Simulation summary

Compound, Symmetry, Method, Formation energy [eV atom⁻¹], expt.
wurtzite ZnO, -, DFT-r2SCAN, -1.64, formation enthalpy = -348.28 kJ/mol (298.15 K)
SrLaCuMnO6, Cm, DFT-r2SCAN, -2.41, -
cubic MgO (magnesium oxide), "Fm-3m, no. 225", DFT-r2SCAN, -2.97, formation enthalpy = -143.84 kcal/mol (periclase)
tetragonal TiBaO3, "P4mm, no. 99", DFT-r2SCAN, -3.41, formation enthalpy = -1659.8 kJ/mol (298 K)